hexagonal Mg3Y3Pd2Au [P-62m], (10-10) face, slab thickness = 6.4 Å | HSE06 | DOS near EF (about ±0.2 eV) 0.671 states/eV per atom
CuInTe2 [I-42d], Sc substituting for Cu, 1 in 8 | r2SCAN (remark: doubtful: the k-mesh, or the interpolation on it, may be too coarse) | lattice parameter a 6.343 angstrom | cell length c 12.51 angstrom
CdSnO3 [R3c] | r2SCAN | harmonic mean of the directional hole effective masses 2.173 m₀
tetragonal ordered TiIn0.5Al0.5 [P4/mmm], Mo substituting for Ti, sublattice concentration 1/16 | optPBE-vdW (remark: doubtful: it includes the strain energy of another functional's geometry) | substitution energy E_sub 0.69 eV
L12 Pt3Sn [Pm-3m] | HSE06 | DOS near EF (about ±0.4 eV) 0.238 states/eV per atom
Nb4SeS7 [P3m1] | HSE06+D3(BJ) | DOS near EF (about ±0.4 eV) 0.402 states/eV per atom | mixing energy relative to NbSe2 and NbS2 in the P-3m1 structure 1.011 meV atom⁻¹
monoclinic ordered Sn0.125Ge0.875 [C2/m], In substituting for Sn, sublattice concentration 1/4 | r2SCAN | DOS near EF (about ±0.4 eV) 0.131 states/eV per atom
corundum-type V2O3 [R-3c], (11-20) face, slab thickness = 7.2 Å | r2SCAN (remark: doubtful) | ⟨dNN⟩ 1.908 angstrom | distance between the top and bottom atomic planes of the slab 6.600 angstrom | minimum interatomic distance 1.804 angstrom